Simulation summary

cubic GaP, Zr at the Ga position, with the pure elements as reservoirs by HSE06 (remark: a hybrid suits this metal reservoir poorly; not checked against measurements) → formation energy with the Fermi level at midgap 0.75 eV, q minimizing the formation energy E_f(q) at EF = Eg/2 above the VBM 1 e, defect formation energy ΔHD,q (q = +1, EF = EV) -0.38 eV, defect formation energy ΔHD,q (q = 0, EF = EV) 0.92 eV, defect formation energy ΔHD,q (q = -1, EF = EV) 2.91 eV
W₂CoB₂ (Immm, #71) by PBEsol + Boltzmann transport (remark: the same calculation in r2SCAN missed its lab check) → phonon-limited electrical resistivity along a at 673 K 45.8 μΩ cm, b-axis phonon-limited resistivity at 673 K 33.6 μΩ cm, electrical resistivity due to phonon scattering at 673 K, current along c 60.7 μΩ cm, average electrical resistivity over crystal directions at 673 K, phonon scattering only 44.1 μΩ cm
fcc Ir(110) dosed at random with O to 8.0 atoms/nm² and then annealed, mean of 2 samples, 125 Å² surface cell by LAK + Boltzmann transport (remark: the same calculation in r2SCAN missed its lab check) → degree of diffuse electron scattering, 1 - p (0 when purely specular) 0.586, direction-averaged (ρ − ρ_bulk)·d per surface of a thick film 4.15 μΩ cm nm, resistivity size-effect coefficient per surface, Δρ × t, thick-film limit, transport along [11̄0] 3.11 μΩ cm nm, resistivity size-effect coefficient per surface, Δρ × t, thick-film limit, transport along [001] 5.19 μΩ cm nm
XeF₂ on H-terminated Si₀.₅Ge₀.₅(100)-(2×1), with one H per dimer atom, coverage 0.82 per nm², intact by ωB97M-V//r2SCAN+rVV10 (remark: not checked against measurements; one random arrangement of the alloy; at best metastable, as a reacted form is lower in r2SCAN+rVV10) → Ead (negative values indicate attraction to the surface) -0.36 eV
adsorbate-free CoSi₂(111) cut to expose an intact Si-Co-Si sandwich layer, surface Si atom (bonded to 3 Co and Si, and to N of the adsorbate; 0.1 Å above the adsorbate-free surface's top heavy atom) beside intact adsorbed Zr(NEtMe)4, coverage 0.91 per nm² by r2SCAN on r2SCAN+rVV10 geometries → Bader charge on Si in the ground state 0.91 e, Bader charge on core-ionised Si, counting the hole's positive charge 0.07 e
amorphous SiO₂ film surface with an areal OH density of 4.1/nm², reaction Mo(CO)6 → Mo(CO)5* + CO at a full inhibitor layer of CF3COOH (bound by CF3COOH + OH* → C2O2F3* + H2O; 3.4 per nm²), 1.45 nm² cell, gas at 10 Pa by transition-state theory on optB88-vdW//r2SCAN+rVV10 (remark: not checked against measurements; an unconfirmed saddle; one patch of a glass that a learned potential made; the slab has a lower form; with estimated vibrations) → lg(r_net / s⁻¹) per site, competing pathways excluded, T = 150 °C -11.5, lg(r_net / s⁻¹) per site, competing pathways excluded, T = 250 °C -9.4, lg(r_net / s⁻¹) per site, competing pathways excluded, T = 350 °C -7.9
inward H diffusion at Mo(110), the most weakly bound atom of an adsorbed layer of 14.3 H atoms/nm² (8 per cell), with the others left on the surface, from its most stable site up to 2.15 Å deep to that 2.15 to 4.3 Å deep, no tunneling by r2SCAN+rVV10 + harmonic transition-state theory on rescaled rev-vdW-DF2 geometries and vibrations (remark: not checked against measurements) → base-10 logarithm of the rate constant in s⁻¹ at 200 °C 8.5, base-10 logarithm of the rate constant in s⁻¹ at 300 °C 9.3, base-10 logarithm of the rate constant in s⁻¹ at 400 °C 9.9
reaction Ni(iPr-amd)* → Ni* + iPr-amd* on Ni-terminated δ-Ni2Si(100) (axes b < a < c), iPr-amd: N,N'-diisopropylacetamidinate by rev-vdW-DF2 → Ni-N separation at the saddle point for the dissociating bond 2.84 Å, abs(ν_imag) at the TS, rigid slab 58 cm⁻¹, q_Bader(ads) at the TS -0.46 e, zero-point vibrational energy correction to the forward reaction barrier -0.01 eV
an O vacancy near the interface of Al2O3 on Al0.25Ga0.75N(0001), 1.1 Å into the amorphous Al2O3 from interface 1, the Ga face, (0001), of Al0.25Ga0.75N against Al2O3, at a site bonded to 2 Al + 1 Ga by r2SCAN (remark: one site in one model; a metastable level in HSE06; the same calculation in HSE06 missed its lab check) → energy of the +1/0 transition level relative to the valence-band edge of Al₀.₂₅Ga₀.₇₅N 2.00 eV
unsupported (010) nanosheet comprising 6 cationic layers of m-HfO₂ (P21/c), with 1 HCl taken up on each face per 26 Å² cell by HSE06 on r2SCAN+rVV10 geometries (remark: not checked against measurements; sensitive to the arrangement of H) → magnitude of the vacuum potential step across the slab 0.00 eV, change in ionization potential relative to the bare film (from the bulk VBM, averaged over both surfaces) 0.07 eV
hcp Ru(0001) / D513 Cu2Al3(11-20) junction, listed from the bottom up, matched at 11:2 surface cells, strained by up to 2%, each crystal's close-packed rows turned from the last one's by 1° by r2SCAN (remark: this method missed its lab check; an idealized interface) → interfacial work of adhesion, Cu₂Al₃ overlayer on Ru 3.81 J/m2
the reaction SiO* → O* + Si* on Si-terminated tetragonal WSi2(112) by RPBE//rev-vdW-DF2 (remark: not checked against measurements; the surface itself rearranges) → energy of reaction with all species adsorbed separately 0.12 eV
amorphous InZnO_x (In/Zn = 1/3), In atom (neighbours O at 2.11, 2.11, 2.13, 2.13 and 2.18 Å; nearest metal Zn at 3.00 Å; 3.53 Å from the defect) at interstitial H (charge 0; as H on metal; nearest metals Zn at 1.7 Å, Zn at 2.1 Å, Zn at 2.5 Å, Zn at 2.8 Å and Zn at 3.1 Å) by r2SCAN (remark: a learned potential made the glass; the structure isn't a minimum in HSE06; this form is never the stable one in HSE06) → s-like net spin within the atom's PAW radius -0.001 electrons, atomic p spin population (PAW sphere) -0.001 electrons, atomic d spin population ρd within the PAW radius 0.001 electrons
ZrSi₂ (Cmcm, #63), Zr self-interstitial by RPBE + transition-state theory with r2SCAN vibrations (remark: the same calculation in r2SCAN missed its lab check on diffusion in compounds; a lower path may exist) → log10 Dd ∥ a (defect diffusivity in cm²/s, T = 300 °C) -7.4
interstitial H in amorphous In-Ga-Zn-O with an In:Ga:Zn atomic ratio of 1:1:2, mean over sites by DD-PBE0 + transition-state theory with r2SCAN prefactors (remark: a learned potential made the glass; not checked against measurements; only 11 of 32 sites gave a value; in r2SCAN it would probably ionise first at some sites; a larger cell would probably lower r2SCAN's barrier at most sites) → log10 hopping rate [s⁻¹], metal-bound H to OH, lowest-Ea hop, charge state -1, 100 °C -3.2, log10 hopping rate [s⁻¹], metal-bound H to OH, lowest-Ea hop, charge state -1, 250 °C 1.5, log10 hopping rate [s⁻¹], metal-bound H to OH, lowest-Ea hop, charge state -1, 400 °C 4.2
gaseous AlCl(NMe2)2 by PBE0-D3(BJ) → Al-Cl internuclear separation (center-ligand) 2.104 Å, Al-N internuclear separation (center-ligand) 1.765 Å, q(Al) of the central atom, IAO 1.14 e, Bader charge of the central Al atom 2.42 e